Computed values

Within rev-vdW-DF2, the band of the Si-O stretch of OH bonded to Si (2 modes per cell) at the reacting site after the step O-HfBr3* + NH3 → O-HfBr2(NH2)* + HBr (earlier: HfBr4 binds at O-H and loses Br as HBr) on α-cristobalite SiO2(101) with 4.9 single silanols per nm² (1.6 nm² cell) (remark: the product may have lower forms) is found to have a mean internuclear distance r of the bonds taking part in the stretch of 1.625 Å.